{"compound": "a single Co adatom on Cu(100) under 3% of biaxial compression", "method": "transition-state theory on r2SCAN+rVV10", "remark": "not checked against measurements; the prefactor is assumed, and may be tenfold off", "rate per path of exchange with a surface atom (25 °C) [s⁻¹]": 6.5e-08, "rate per path of exchange with a surface atom (100 °C) [s⁻¹]": 0.00060, "rate per path of exchange with a surface atom (250 °C) [s⁻¹]": 20, "rate per path of exchange with a surface atom (400 °C) [s⁻¹]": 6400}
{"compound": "dimerized Si0.5Ge0.5(100)-(2×1) with all dimer atoms singly capped by hydrogen", "system": "etch step (*Ge)2(*SiH)Ge• + Cl2(g) → (*Ge)2(*SiH)GeCl + Cl(g) (the dangling bond taking Cl from Cl2), 1.22 nm² slab model", "method": "rev-vdW-DF2//r2SCAN+rVV10", "remark": "r2SCAN+rVV10 missed its lab check on barriers; no saddle was found; one random arrangement of the alloy; other bonds change too; semilocal DFT tends to lower or remove radicals' barriers; the barrier from the intact adsorbed state is unknown", "overall barrier (largest rise from any state to a later one, desorption included) [eV]": 1.79}
{"compound": "extra carbon atom in an interstitial position near the SiO2/SiC(11-20) boundary (4H polytype)", "system": "at a depth of 4.6 Å in amorphous SiO2 from interface 2, first shell of 1 O + 1 Si for defect charge +2 and 1 O + 2 Si for -2", "method": "HSE06", "remark": "one site in one model; this method missed its lab check", "isotropic O-17 hyperfine coupling of the atom with the most spin (charge state +1) [MHz]": -30.1}
{"compound": "HfZrO4", "space_group": "Pc", "system": "Al–H complex (Al_Zr–H_i), polar orthorhombic phase, Hf and Zr in alternate (001) planes, charge -1, spin 1/2, about C1 symmetry, nucleus: Hf with 7 O at 2.05 to 2.27 Å, 3.28 Å from the atom with the most spin", "method": "r2SCAN on HSE06 geometries", "remark": "this charge is never the stable one", "net spin on the atom (in its Voronoi cell) [electrons]": 0.111}
{"compound": "4H-SiC", "space_group": "P63mc", "system": "defect pair of a vanadium atom occupying a Si lattice site and a H interstitial, at a cubic (k) Si lattice site, total spin moment 0 μB in the +2 charge state and 1 μB in the +1 charge state", "method": "HSE06", "remark": "such values missed their lab check", "relaxation energy (charge +2, from the geometry of charge +1) [eV]": 0.52, "Huang Rhys factor (charge +2, from the geometry of charge +1)": 10, "effective phonon energy (charge +2, along the +2/+1 configuration coordinate) [meV]": 46, "relaxation energy (charge +1, from the geometry of charge +2) [eV]": 0.46, "Huang Rhys factor (charge +1, from the geometry of charge +2)": 10, "effective phonon energy (charge +1, along the +2/+1 configuration coordinate) [meV]": 39}
{"compound": "rhombohedral LaAlO3", "space_group": "R-3c", "system": "Mg–vacancy complex (Mg_Al–V_O), ground-state structure at each charge state q", "method": "r²SCAN", "remark": "not checked against measurements", "transition level above valence band (0/-1) [eV]": 3.38}
{"compound": "Ge", "system": "substitutional Mn, at the measured lattice, charge -1, spin 2, about Cs symmetry, nucleus: Ge with 4 Ge at 2.43 to 2.46 Å, 4.01 Å from the atom with the most spin, mean of 2 alike", "method": "HSE06", "remark": "the isotropic part lacks core polarization", "principal ⁷³Ge hyperfine value (smallest in size) [MHz]": -3.74, "principal ⁷³Ge hyperfine value (middle in size) [MHz]": -3.84, "principal ⁷³Ge hyperfine value (largest in size) [MHz]": -4.22}
{"compound": "h-BN", "space_group": "P63/mmc", "system": "Mg on B's site next to a vacancy of B, at the measured lattice, charge -2", "method": "r²SCAN", "remark": "such values missed their lab check", "initial-state N 1s binding-energy shift from the perfect crystal (one atom 3.2 Å from the defect's centre) [eV]": -2.15, "initial-state N 1s binding-energy shift from the perfect crystal (one atom 3.4 Å from the defect's centre, the lower in value of 2 sorts there) [eV]": -1.60, "initial-state N 1s binding-energy shift from the perfect crystal (one atom 3.4 Å from the defect's centre, the higher in value of 2 sorts there) [eV]": -1.00, "initial-state N 1s binding-energy shift from the perfect crystal (one atom 3.6 Å from the defect's centre, the lower in value of 2 sorts there) [eV]": -3.20, "initial-state N 1s binding-energy shift from the perfect crystal (one atom 3.6 Å from the defect's centre, the higher in value of 2 sorts there) [eV]": -2.03}
{"compound": "In-Zn-O in the amorphous phase (In:Zn at. ratio 2:1)", "system": "In atom (bonded to 5 O; 2.82 Å from the defect) at interstitial H (charge -1; as a hydroxyl; nearest metals Zn at 2.4 Å, Zn at 2.6 Å, In at 2.7 Å, In at 2.8 Å and In at 2.8 Å)", "method": "r²SCAN", "remark": "such values missed their lab check, which had only other elements; a learned potential made the glass; it may ionize in a larger cell; metals trap two of the electrons, and in HSE06 such forms are almost never as stable as charge +1", "quadrupole coupling C_Q of ¹¹⁵In [MHz]": -94, "field-gradient asymmetry η": 0.86}
{"compound": "MgO", "system": "O interstitial, charge +1, C2h symmetry, atom: the defect's O, with 1 O and 3 Mg as neighbours", "method": "r²SCAN", "single-atom (Einstein) wavenumber (stiffest axis, with all other atoms held) [cm-1]": 809, "single-atom (Einstein) wavenumber (middle axis, with all other atoms held) [cm-1]": 473, "single-atom (Einstein) wavenumber (softest axis, with all other atoms held) [cm-1]": 384}
{"compound": "In-Ga-O in the amorphous phase (In:Ga at. ratio 1:5)", "system": "Ga atom (bonded to 4 O; 3.00 Å from the defect) at interstitial H (charge -1; as H on metal; nearest metals Ga at 1.5 Å, Ga at 3.0 Å, Ga at 3.0 Å, Ga at 3.2 Å and Ga at 3.3 Å)", "method": "LAK on r2SCAN geometries", "remark": "such values missed their lab check; a learned potential made the glass; usually not the lowest form at this charge; the sign means little, as η is near 1", "quadrupole coupling C_Q of ⁷¹Ga [MHz]": 14.6}
{"compound": "atomic N on the Al-terminated γ-TiAl(110) surface", "system": "indices of the four-atom cell, 1.5 N atoms/nm², most stable site", "method": "rev-vdW-DF2", "height of N above the clean surface's top atoms [Å]": -0.06, "distance from N to the nearest Ti [Å]": 1.95, "distance from N to the nearest Al [Å]": 1.97, "Bader charge of N [e]": -1.95}
{"compound": "RuSi", "space_group": "Pm-3m", "system": "vacancy-mediated migration of Sb, initial Sb substitution on the Ru sublattice with an Ru vacancy, most stable pair places Sb on a Si site, chemical-potential bounds set by the pure elements or zero vacancy formation energy, no other compounds considered", "method": "optB86b-vdW on r2SCAN geometries", "remark": "the same calculation in r2SCAN missed its lab check; may not be converged with the cell's size; an upper bound; diffusion in real samples may be far faster", "activation energy of diffusion with equilibrium vacancies (Ru-rich) [eV]": 3.71, "activation energy of diffusion with equilibrium vacancies (Si-rich) [eV]": 3.10}
{"compound": "GaN(0001) covered with ¾ Cl per top-layer Ga", "system": "one impact of a neutral 35 eV Ar atom, along the surface normal, aimed 0.1 Å off the outermost atom (Cl), line of flight 0.13 Å from Cl located 2.1 Å above the top and 0.40 Å from Ga at the top, substrate at 0 K", "method": "r2SCAN molecular dynamics", "remark": "not checked against measurements; one trajectory, not a mean", "number of the slab's bonds left broken (between the atoms that remain, after relaxing)": 3, "number of new bonds in the slab (between the atoms that remain, after relaxing)": 3}
{"compound": "HfOsP", "space_group": "P-62m", "method": "r2SCAN + SOC", "remark": "not checked against measurements; the lattice has imaginary phonons at 295 K in one or more functionals", "ballistic conductance per area (across the (0001) plane) [×10¹⁵ S/m²]": 0.595, "ballistic conductance per area (across the (10-10) plane) [×10¹⁵ S/m²]": 0.250, "ballistic conductance per area (across the (11-20) plane) [×10¹⁵ S/m²]": 0.244, "ballistic conductance per area (across the (10-11) plane) [×10¹⁵ S/m²]": 0.517, "ballistic conductance per area (mean over all planes) [×10¹⁵ S/m²]": 0.397}
{"compound": "hydroxylated h-La2O3(0001) with 10.0 OH nm⁻²", "system": "N atom (in C7H12HfNO; bonded to 2 C and Hf, and to La of the surface) of the adsorbed product of the step O-Hf(C5H5)(NMe2)2* + H2O → O-Hf(C5H5)(NMe2)(OH)* + HNMe2 (earlier: HfCp(NMe2)3 binds at O-H and loses NMe2 as HNMe2), areal coverage of 0.83 per square nanometer", "method": "HSE06 ΔSCF on r2SCAN+rVV10 geometries", "remark": "not checked against measurements; one of several forms of this termination; the surface is metastable, as it has a lower form; the product may have lower forms; a little less sure, as it converged slowly", "core-level N 1s binding-energy shift (relative to N bonded to 2 C and Hf in gaseous HfCp(NMe2)3, a mean over 3 such atoms) [eV]": -1.53}
{"compound": "gaseous InBr3(py)", "system": "name: tribromo(pyridine)indium", "method": "binary-encounter-Bethe (BEB) theory on G0W0 levels//ωB97X-D3(BJ)", "remark": "this method missed its lab check", "peak total electron-impact ionization cross section [Å²]": 29.6}
{"compound": "clean AlN(10-10)", "system": "C atom (in C2H5; bonded to 3 H and C) of reacted AlEt3 (split into C4H10Al (on Al and N) and C2H5 (on Al)), areal coverage of 1.08 per square nanometer", "method": "r2SCAN ΔSCF on r2SCAN+rVV10 geometries", "remark": "its lab check passed, but had no case like this; other products may be lower", "core-level C 1s binding energy (from the vacuum level of the adsorbate-free surface, calibrated to one measured line) [eV]": 289.65}
{"compound": "clean TiN(100) surface", "system": "ordered monolayer of the alcohol C4H10O (R-OH → RO* + ½ H2, R = butyl), coverage 3.2 molecules nm⁻², 2 per surface cell", "method": "BEEF-vdW on rev-vdW-DF2 geometries", "remark": "this kind of calculation missed its lab check; such changes were mostly too negative", "change in work function on coating [eV]": 0.15}
{"compound": "IrO2", "space_group": "P42/mnm", "system": "Be interstitial", "method": "RPBE on r2SCAN geometries", "remark": "not checked against measurements", "solution energy (against bulk Be) [eV]": -1.65}
{"compound": "hydroxylated (101) face of α-cristobalite SiO2 with 4.9 OH nm⁻² present as single silanols", "system": "band of the Si-O stretch of OH bonded to Hf and Si (mixed with the torsion of OH bonded to Si; 2 modes per cell) at the reacting site before the step Hf-O-H* + AlMe3 → Hf-O-AlMe2* + CH4 (earlier: HfCl4 binds at O-H and loses Cl as HCl, then H2O replaces the grafted group's Cl with OH, releasing HCl (three times)), A_cell = 1.6 nm²", "method": "rev-vdW-DF2", "remark": "such values missed their lab check in r2SCAN+rVV10", "harmonic wavenumber (intensity-weighted mean) [cm-1]": 821}
{"compound": "aqueous equilibrium [Ge(HPO4)(OH)3]⁻ + H3PO4 ⇌ [Ge(H2PO4)2(OH)3]⁻", "system": "ligand, in any protonation state: phosphate", "method": "ωB97M-V/SMD//B3LYP-D4 with no outer waters", "remark": "not checked against measurements, and ωB97M-V/SMD's mean absolute error on binding constants is 9.3 log units", "log10 of the equilibrium constant at 25 °C": 3.4, "standard Gibbs energy of reaction at 25 °C [kJ/mol]": -19.5}
{"compound": "intermediate in the gas-phase ligand metathesis HfI4 + Ga(CH3)3 → Hf(CH3)I3 + Ga(CH3)2I", "system": "singlet spin state, has both the bonds the reaction breaks and those it forms, lies off the path", "method": "PW6B95-D3(BJ)//ωB97X-D3(BJ)", "remark": "not checked against measurements", "enthalpy at 298 K relative to the separated reactants [kJ/mol]": -50.9}
{"compound": "reaction Hf(CH3)Cp2* → Hf(CH3)(Cp)* + (Cp)* on Si-terminated HfSi(210) (axes b < c < a)", "method": "r2SCAN+rVV10//rev-vdW-DF2", "remark": "the same calculation in rev-vdW-DF2 missed its lab check", "activation barrier from the adsorbed reactant [eV]": 0.31}